compound	space group	theory	magnetic moment per atom [μB/atom]
Co₄NiRh	P6̄, No. 174	r²SCAN	1.47
Bi₂IrO₅	C2/c, No. 15	r²SCAN	0.00